DFT results

According to r²SCAN, an O atom (bonded to 1 In, 1 Ga and 1 Zn; 3.17 Å from the defect) at an O vacancy (charge +2; the missing O was bonded to 1 In and 2 Ga; nearest metals In at 2.5 Å, Ga at 2.6 Å, Ga at 2.8 Å, Zn at 3.3 Å and Zn at 3.3 Å) in low-density a-InGaZnO4 (ρ = 4.75 g/cm³) (remark: not checked against measurements; a learned potential made the glass; without the cell's charged background, about 0.2 eV higher per unit of positive charge; with the core hole its sign may differ) has an initial-state O 1s binding-energy shift (relative to its element's mean in the defect-free film) of 0.80 eV and an initial-state O 1s binding-energy shift (relative to the same atom without the defect) of 0.38 eV.